Computed values

DFT (LDA) gives Al₂NP (P3m1) an elastic stiffness c44 of 50.54 GPa, a Poisson's ratio from the Hill-averaged bulk and shear moduli of 0.295, an empirical-model Hv of 8.797 GPa, a longitudinal wave velocity of the polycrystalline aggregate of 8.457 km/s, a polycrystalline transverse sound velocity of 4.558 km/s and a Θ_D (elastic) of 619.1 K.